Calculated properties

Calculations on HfZrSnSiO$_{8}$ (I$\bar{4}$m2) (periodic 1/1 multilayer) with r²SCAN yield a conduction-band effective mass of 0.69 mₑ.